Calculated properties

rVV10 gives C₄₆H₄₄N₆Se₂ (space group P1̄) (remark: doubtful) an electron band mass of 2.83 m_0.
AM05 gives CsLuCl₂Br₂ (space group R3m) (external pressure of 1.5 GPa) (remark: doubtful) an electron band mass of 1.52 m_0.